Computed values

Task: estimate the HSE06 result for brannerite-type CdV2O6 (C2/m).
Answer: theoretical bandgap 3.69 eV

Q: What does r2SCAN give for La4CoSn (C2/m)?
A: The theoretical bandgap is 0.00 eV.

Task: estimate the HSE06 result for yttrium titanium tin oxide (Y2TiSnO7) (Imma).
Answer: theoretical bandgap 4.62 eV

Q: What does HSE06 give for strontium tungsten nitride (SrWN3) (P1)?
A: The theoretical bandgap is 1.99 eV.